DFT results

Within r2SCAN, Si migration along the Σ5 (310)[001] symmetric tilt grain boundary in fcc Rh (remark: this method missed its lab check; may depend on the cell's width) is found to have a migration barrier of the Si interstitial or interstitialcy (along [001]) of 1.54 eV and a migration barrier of the Si interstitial or interstitialcy (along [1-30]) of 1.86 eV.